δ-AuSn (P63/mmc) (-2% uniaxial strain along [11-20]) was studied in r2SCAN meta-GGA (remark: without LO-TO splitting), where its highest zone-center phonon frequency equals 154 cm-1.
Within DFT (PBEsol), AlGaO$_{6}$Sc$_{2}$ (P$\bar{6}$m2, No. 187) (-1.5% biaxial strain parallel to (10$\bar{1}$0)) is found to have a lattice constant c of 11.45 Å, a density of 4.468 g/cm³, a mean distance to the nearest neighbour of 1.923 Å, a shortest distance from Al to its first shell of neighbours of 1.834 Å, a longest distance from Al to its first shell of neighbours of 1.890 Å and a strain normal to the (10-10) plane of 1.442 %.
Ca$_{3}$GeS (Imma, No. 74) (uniaxial [010] strain of -3%) was studied in r2SCAN meta-GGA, where its volume equals 27.9 Å³/atom.
Within DFT (PBEsol), lithium niobate-type MgO$_{3}$Ti is found to have a theoretical band gap of 3.40 eV. In experiments on MgO3Ti (R-3), the band gap is 3.7 eV (298 K).
Hg$_{2}$SSe (Cm, No. 8) was studied in Stillinger-Weber (force field), where its volume equals 26.6 Å³/atom.
Al$_{4}$GaInP$_{6}$ (C222, No. 21) (uniaxial [010] strain of +1.5%) was studied in DFT (PBEsol), where its longest distance from In to its first shell of neighbours equals 2.517 Å and its mean transverse strain equals -0.496 %.
Within GFN1-xTB (tight binding), B1 AgCl ([110]–[001] shear strain: +1.12%) is found to have an energy relative to the unstrained cell of 0.015 meV/atom and a shear stress of 0.035 GPa.
Ba$_{2}$NbO$_{6}$Ti (P4/mmm, No. 123) (under 5 GPa) was studied in DFT (PBEsol), where its density of states within about 0.2 eV of the Fermi level equals 0.190 states/eV per atom.
Within GLLB-SC, AlGaSb$_{2}$ (R3m, No. 160) (uniaxial [11$\bar{2}$0] strain of -4.5%) is found to have a theoretical smallest direct gap of 0.476 eV.
Within PBE+rVV10L, CHf$_{2}$Si (R$\bar{3}$m, No. 166) (under 2 GPa) is found to have a volume of 15.3 Å³/atom.
Within GFN1-xTB (tight binding), CuPt-ordered AlAs$_{2}$Ga (R3m, No. 160) is found to have an elastic Debye temperature of 298.1 K.
Ta3Mo4 (C2/m) was studied in DFT (PBEsol), where its density of states within about 0.2 eV of the Fermi level equals 0.489 states/eV per atom.